DFT results

Q: What does r2SCAN give for HfWPd2Si2 [Pmn21] (remark: doubtful: the cell and its end members may not have kept one structure)?
A: The energy of mixing from WPdSi and HfPdSi in the Pnma structure is -9.429 meV/atom.